| formula | space group | case | method | remark | result |
|---|---|---|---|---|---|
| Y2W2O9 | P-1 | - | PBEsol | without LO-TO splitting | highest zone-center phonon frequency 918 cm⁻¹ |
| In2N | R-3m | with the lattice vectors of Sc2N | HSE06+D3(BJ) | - | calculated band gap 0.00 eV |